[harmonic transition-state theory on r2SCAN+rVV10//rev-vdW-DF2] reaction Ru(acac)* + O* → Ru(CH3C(O)CHC(CH2)O)* + OH* on Ru(10-11), acac: acetylacetonate (remark: the same calculation in rev-vdW-DF2 missed its lab check on barriers; close to its periodic image, so may depend on the cell's size; the barrier may be too low, as DFT didn't follow the whole path): log10 of the forward rate constant in s⁻¹ (200 °C, per site at unit coverages) = 1.3, log10 of the forward rate constant in s⁻¹ (300 °C, per site at unit coverages) = 3.3, log10 of the forward rate constant in s⁻¹ (400 °C, per site at unit coverages) = 4.7